With B2GP-PLYP-D3(BJ)//ωB97X-D3(BJ), we obtain for the gas-phase dissociation W(CO)5(NH3) → W(CO)4(NH3) + CO (remark: not checked against measurements) a dissociation energy at 0 K of 1.88 eV. Calculations on the removal of one fluorine atom from an isolated SnF$_4$(C$_2$H$_4$) molecule to leave SnF$_3$(C$_2$H$_4$) with B2GP-PLYP-D3(BJ)//ωB97X-D3(BJ) (remark: not checked against measurements) yield a dissociation energy at 0 K of 4.49 eV. With ωB97M-V//ωB97X-D3(BJ), we obtain for gas-phase Rh(NH$_2$)$_2$ fragmentation yielding Rh(NH$_2$) and NH$_2$ (remark: not checked against measurements) a dissociation energy at 0 K of 2.76 eV. With B2GP-PLYP-D3(BJ)//ωB97X-D3(BJ), we obtain for gas-phase Ir(SiH$_3$)(CO)$_3$ fragmentation yielding Ir(CO)$_3$ and SiH$_3$ (remark: not checked against measurements) a dissociation energy at 0 K of 3.24 eV. Calculations on gas-phase Co(CO)$_2$(NO)(N$_2$) fragmentation yielding Co(CO)$_2$(NO) and N$_2$ with B2GP-PLYP-D3(BJ)//ωB97X-D3(BJ) (remark: not checked against measurements) yield a dissociation energy at 0 K of 0.68 eV. With CCSD(T)//ωB97X-D3(BJ), we obtain for the removal of one oxygen atom from an isolated Mo(O)H$_2$ molecule to leave MoH$_2$ (remark: not checked against measurements; some of this molecule's thresholds have a large triples correction) a dissociation energy at 0 K of 6.57 eV. With B2GP-PLYP-D3(BJ)//ωB97X-D3(BJ), we obtain for gas-phase NbF$_5$(C$_2$H$_4$) fragmentation yielding NbF$_5$ and C$_2$H$_4$ (remark: not checked against measurements) a dissociation energy at 0 K of 0.38 eV. With r2SCAN-D4//ωB97X-D3(BJ), we obtain for the gas-phase dissociation HN3 → NNN + H (parent molecule: hydrazoic acid) (remark: not checked against measurements) a dissociation energy at 0 K of 3.63 eV. Calculations on the gas-phase dissociation AlEtCl → AlCl + C2H5 with B2GP-PLYP-D3(BJ)//ωB97X-D3(BJ) (remark: not checked against measurements) yield a dissociation energy at 0 K of 1.23 eV. With PBE0-D3(BJ)//ωB97X-D3(BJ), we obtain for the reaction SnH₂(OH)₂(g) → SnH(OH)₂(g) + H(g) (remark: not checked against measurements) a dissociation energy at 0 K of 2.94 eV. With ωB97M-V//ωB97X-D3(BJ), we obtain for the gas-phase dissociation tBu-amd → (CH3)2CNC(CH3)NC(CH3)3 + CH3 (parent molecule: the neutral radical of the N,N'-di-tert-butylacetamidinato ligand) (remark: not checked against measurements) a dissociation energy at 0 K of 0.71 eV. With CCSD(T)//ωB97X-D3(BJ), we obtain for the gas-phase dissociation InHMe → InMe + H (remark: not checked against measurements) a dissociation energy at 0 K of 1.32 eV. With B2GP-PLYP-D3(BJ)//ωB97X-D3(BJ), we obtain for the gas-phase dissociation AlCl2(NMe3) → AlCl2 + NMe3 (remark: not checked against measurements) a dissociation energy at 0 K of 1.43 eV. With ωB97M-V//ωB97X-D3(BJ), we obtain for the gas-phase dissociation BMe2(OH) → BMe2 + OH (remark: not checked against measurements) a dissociation energy at 0 K of 6.43 eV. Calculations on the gas-phase dissociation MgH(NEtMe) → Mg(NEtMe) + H with PBE0-D3(BJ)//ωB97X-D3(BJ) (remark: not checked against measurements) yield a dissociation energy at 0 K of 2.80 eV. Calculations on the gas-phase dissociation Hf(NMe2)(OH) → Hf(OH) + NMe2 with CCSD(T)//ωB97X-D3(BJ) (remark: not checked against measurements) yield a dissociation energy at 0 K of 3.98 eV.